DFT results

According to r²SCAN+rVV10, Ag₂ZrCl₆ (space group No. 148) ((0001) in-plane biaxial strain of -2%) has a strain-induced change in total energy of 2.498 meV/atom and a ⟨σ∥⟩ (tension positive) of -0.820 GPa. According to MS1, Rb₂CaThO₄ (space group No. 10) (under biaxial strain of +3.6% in the (010) plane, other dimensions fixed) has a strain-induced change in total energy of 20.67 meV/atom and a ⟨σ∥⟩ (tension positive) of 4.662 GPa. According to r²SCAN+D3(BJ), Mo2S2SeTe (space group Cm) (+2% biaxial strain in the (100) plane) has a strain-induced change in total energy of 11.06 meV/atom and a ⟨σ∥⟩ (tension positive) of 4.273 GPa. At the SevenNet-l3i5 (machine-learned potential) level, CsRbOsO₂F₄ (space group No. 8) ((001) in-plane biaxial strain of -1.5%) shows a strain-induced change in total energy of 1.004 meV/atom and a ⟨σ∥⟩ (tension positive) of -0.572 GPa. According to SevenNet-l3i5 (machine-learned potential), B19 TiPd (space group No. 51) (sheared by +2.25% between the [001] and [100] axes) has a strain-induced change in total energy of 0.214 meV/atom and a σ_shear of 0.193 GPa. At the PET-OMat-S (machine-learned potential) level, CdSnZn₂Te₄ (space group No. 12) (under biaxial strain of +3% in the (010) plane, other dimensions fixed) shows a strain-induced change in total energy of 14.57 meV/atom and a ⟨σ∥⟩ (tension positive) of 2.572 GPa. According to PET-OMAD-S (machine-learned potential), MgSc₂HfN₄ (space group No. 10) ([100] axis strained by +3%, remaining dimensions unchanged) has a strain-induced change in total energy of 12.05 meV/atom and a tension-positive uniaxial stress of 11.28 GPa. At the optPBE-vdW level, ordered PbSnS₁.₅Se₀.₅ (space group No. 166) (uniaxial [0001] strain of -4.5%) shows a strain-induced change in total energy of 8.631 meV/atom and a tension-positive uniaxial stress of -2.117 GPa.